Computed values

HfTi2C3 [I4/mmm] by PET-OMAD-S (machine-learned potential) → elastic constant C44 138.1 GPa, Poisson's ratio (Hill average) 0.225, longitudinal speed of sound in a polycrystal 7.605 km/s, transverse speed of sound in a polycrystal 4.530 km/s, elastic Debye temperature 675.6 K